Computed values

α-elemental tin (Fd-3m, #227), substitutional Nb, 6.25% Nb substitution by optB88-vdW => density of states within about 0.4 eV of the Fermi energy 0.440 states/eV per atom
Sr3Hg2SnGe (C2/c) by LDA (VWN) => density of states within about 0.4 eV of the Fermi energy 0.606 states/eV per atom
monoclinic CoNiPtSi3 (Pm, #6) by rSCAN => density of states within about 0.4 eV of the Fermi energy 0.244 states/eV per atom
trigonal La3Te2S (P-3m1, #164), Br-for-Te substitution, 1 out of 8 by BEEF-vdW => density of states within about 0.4 eV of the Fermi energy 0.792 states/eV per atom
monoclinic Pd7AuIn4 (Cm, #8), dopants on mutually distant sites by DFT (PBEsol) => density of states within about 0.4 eV of the Fermi energy 0.347 states/eV per atom
Mg2NbRh4In (P4/mmm), neutral Rh vacancy, 32-atom cell by DFT (r2SCAN) => density of states within about 0.4 eV of the Fermi energy 0.364 states/eV per atom
BaRu2BP (I4mm), neutral Ba vacancy, 25-atom cell by DFT (PBEsol) (remark: doubtful: the average over energy may be far from the value at the Fermi level itself, and can even change the other way) => density of states within about 0.4 eV of the Fermi energy 0.451 states/eV per atom
MoIr2Co (Cmcm), neutral Co vacancy, 32-atom cell by DFT (r2SCAN) (remark: doubtful: a missing or small moment may come from starting with too little spin, or none) => density of states within about 0.4 eV of the Fermi energy 0.780 states/eV per atom